FeMn (Pm-3m) by LDA → magnetic moment 1.45 Bohr magnetons per atom
NiPtCo2Fe2 (110) (P4/mmm), 4.1 Å thick film by PBEsol → magnetic moment 1.81 Bohr magnetons per atom
scandium aluminate (ScAlO3) (R3c), point defect Pb_Al, x_Pb = 25% by r2SCAN → unit cell dimension a 5.200 Å, c-axis length 13.95 Å, average distance from the impurity site to the 6 nearest atoms 2.325 Å, atomic volume change ΔΩ/Ω_0 11.62 %
In2BAs3 (P3m1), neutral In interstitial, under +3% of biaxial strain in the (0001) plane (on the ordered crystal's own axes), 24-atom cell, from the pure elements by WC (remark: doubtful: it includes the strain energy of another functional's geometry) → defect formation energy 0.92 eV
ordered HfGe0.5Si1.5 (100) (C2), 6.6 Å thick film by PBE (remark: doubtful: it includes the strain energy of another functional's geometry) → surface energy per unit area 1.71 J/m2
ordered Sc0.25In0.25Al0.25Ga0.25N (Imma) by PBEsol → avg. distance from Ga to its 6 NNs 2.148 Å
GaIn2P3 (100) (Imm2), 6.0 Å thick film by HSE06@PBE → EA 4.50 eV
SnSiC2 (P63mc), (11-20) surface, 8.4 Å film by r2SCAN → VBM depth below vacuum 4.84 eV
NiClI (R3m), sheet, 3 layers by HSE06 (remark: doubtful: the run may have ended in a false, metastable or unconverged electronic or spin state) → magnetic moment 0.66 Bohr magnetons per atom
AlAg (P-6m2), point defect Pd_Ag, x_Pd = 5.56% by PBE → unit cell dimension a 2.954 Å, c-axis length 4.434 Å, average distance from the impurity site to the 12 nearest atoms 2.842 Å, atomic volume change ΔΩ/Ω_0 -0.873 %
ZrO2 (P42/nmc), (100) surface, 5.4 Å film by PBEsol (remark: doubtful: it includes the strain energy of another functional's geometry) → surface energy per unit area 1.77 J/m2 [experiment: ZrO2 (tetragonal, P42/nmc): mean surface energy 0.9 J/m² (nanostructure, surface enthalpy, nanocrystalline samples, area from XRD crystallite size, oxide melt solution calorimetry)]
NbTiGe2Si2 (100) (C2), 4.3 Å thick film by PBEsol → work function 4.41 eV
In2O3 (C2/m), (100) surface, 5.8 Å film by PBE → calculated energy band gap 0.82 eV [experiment: bulk In2O3 (bixbyite): band gap 2.7 eV (approximate, at zone centre, ARPES)]
AgCuSn (I4/mmm), (001) surface, 6.4 Å film by PBE (remark: doubtful: the k-mesh, or the interpolation on it, may be too coarse) → D(E) averaged from about 0.2 eV below to about 0.2 eV above E_F 0.251 states/eV per atom
ordered NiGe0.5Si0.5 (Pmn2_1) by PET-OMat-S (machine-learned potential) → G_VRH 57.04 GPa, Young's modulus (Voigt–Reuss–Hill average) 151.7 GPa
1T-platinum diselenide by PBEsol → D(E) averaged from about 0.2 eV below to about 0.2 eV above E_F 0.243 states/eV per atom
ordered AlP0.5As0.5 (11-20) (R3m), 5.9 Å thick film by r2SCAN → EA 5.12 eV
Ca2P (10-11) (R-3m), 7.1 Å thick film by PET-MAD-S 1.6 (machine-learned potential) → surface energy per unit area 0.64 J/m2
Mo2WNbS8 (Pmm2) by r2SCAN+D3(BJ) → unit cell dimension a 3.214 Å, lattice constant b 12.19 Å, c-axis length 5.571 Å
Co (Fm-3m), (110) surface, 8.6 Å film by PBE → D(E) averaged from about 0.2 eV below to about 0.2 eV above E_F 1.093 states/eV per atom, spin polarisation near the Fermi level -72.09 %, max. atomic spin moment m_s 1.859 Bohr magnetons
Ta2ScYO8 (P2), point defect W_Ta (site 1 of 2), 1/4 substitution by HSE06 → calculated largest energy gap near the Fermi level 3.127 eV, calculated gap between the highest occupied and lowest unoccupied levels 1.633 eV, total spin magnetic moment of the cell 1 Bohr magnetons, max. atomic spin moment m_s 0.848 Bohr magnetons
WMg2CaO6 (P2_1/c) by MACE-MPA-0 (machine-learned potential) → V/N 12.0 Å³/atom
ordered Ba0.5Sr0.5ZrO3 (Pmn2_1) by SevenNet-l3i5 (machine-learned potential) → aggregate shear-wave velocity V_S 3.665 km s⁻¹, elastic Debye temperature θ_D 494.1 K
Cs3P2Cl9 (P-3m1) by HSE06@PBE → calculated energy band gap 2.96 eV